Formula, Symmetry, Method, ρ [g/cm3], Average nearest-neighbor distance [angstrom], Lattice parameter a [angstrom], Lattice parameter b [angstrom], Unit-cell edge length c [angstrom], Cell angle beta (conventional cell) [deg]
GeSiO4, No. 3, PBEsol, 3.448, 1.673, 5.558, 4.952, 8.646, 90.04